DFT results

When the (100) surface of In4AlP3Sb2 [I-4m2] (d_slab = 8.6 Å) is calculated with PET-OMat-S (machine-learned potential), the surface energy is 0.48 J/m2. We ran r2SCAN+SOC on the (001) surface of orthorhombic neptunium (d_slab = 5.9 Å) (remark: doubtful: it includes the strain energy of another functional's geometry) and found that its surface energy is 2.48 J/m2. We ran rVV10 on the (110) surface of ZrRuRhGa [F-43m] (d_slab = 11.0 Å) (remark: doubtful: it includes the strain energy of another functional's geometry) and found that its surface energy is 2.10 J/m2. When the (010) surface of zirconium(IV) telluride [C2/m] (d_slab = 7.7 Å) is calculated with optB88-vdW (remark: doubtful: it includes the strain energy of another functional's geometry), the surface energy is 0.95 J/m2. We ran DFT-HSE06 on the (110) surface of Rb4GaI5 [I4] (d_slab = 15.9 Å) and found that its surface energy is 0.13 J/m2. When the (010) surface of WMoGeSi3 [Cmcm] (d_slab = 7.9 Å) is calculated with r2SCAN+D3(BJ)+SOC, the surface energy is 2.62 J/m2. We ran DFT-PBEsol on the (010) surface of Nb2Ni2GeSi [Pmc21] (d_slab = 14.2 Å) and found that its surface energy is 2.59 J/m2. We ran DFT-PBEsol on the (010) surface of Ta3Al [Cmcm] (d_slab = 14.2 Å) and found that its surface energy is 2.75 J/m2. When the (110) surface of K2Li2SnTe4 [Fmm2] (d_slab = 13.0 Å) is calculated with DFT-HSE06 (remark: doubtful: it includes the strain energy of another functional's geometry), the surface energy is 0.19 J/m2. We ran PET-OMat-S (machine-learned potential) on the (100) surface of WSi2C3 [I-4m2] (d_slab = 7.8 Å) and found that its surface energy is 1.89 J/m2. We ran DFT-HSE06 on the (010) surface of YPdGa2 [Cmcm] (d_slab = 15.0 Å) (remark: doubtful: it includes the strain energy of another functional's geometry) and found that its surface energy is 1.24 J/m2. We ran DFT (LDA) on the (10-10) surface of Sc6PtTe2 [P-62m] (d_slab = 13.4 Å) (remark: doubtful: it includes the strain energy of another functional's geometry) and found that its surface energy is 1.07 J/m2.